Calculated properties

the reaction CH3OH* → CH2OH* + H* on Rh(111) precovered with 1.9 acac per nm², 1.57 nm² cell, acac: acetylacetonate / RPBE//rev-vdW-DF2 (remark: the barrier may be too high, as the path starts above the reactants' lowest state; any barrier to entering the layer is left out) / transition-state energy relative to the gas-phase reactant: 0.75 eV
elementary step CH₃CH₂OH* → CH₂CH₂OH* + H* on CO-covered Ru(0001) with 9.8 preadsorbed CO per nm², slab cell with a surface area of 1.02 nm² / r²SCAN+rVV10//rev-vdW-DF2 (remark: the same calculation in rev-vdW-DF2 missed its lab check on clean surfaces' barriers; any barrier to entering the layer is left out) / transition-state energy relative to the gas-phase reactant: -0.25 eV